Task: estimate the revPBE result for AgBi2I8Li in No. 12 (remark: doubtful: it includes the strain energy of another functional's geometry).
Answer: energy of mixing from AgBiI4 and LiBiI4 in the Imma structure 0.806 meV/atom